Calculated properties

- N vacancy in a TiN(001)/amorphous ZrO2/TiN(001) stack, topmost electrode plane facing the oxide at interface 1, 5 Ti ligands, N_s = 8.6×10¹³ cm⁻²: r2SCAN (remark: one site in one model) shortest distance across the vacancy, Ti-Ti 3.06 Å